C10H10FeN4O10 (P-1); r²SCAN+rVV10; μ_0M_s 0.14 T